Task: estimate the r2SCAN+rVV10 result for orthorhombic ScMg5Ga2 [Immm, #71].
Answer: cell volume per atom 21 Å³/atom

Q: What does r2SCAN meta-GGA give for Ag2SiSe3 [Cmc21]?
A: The cell volume per atom is 25 Å³/atom.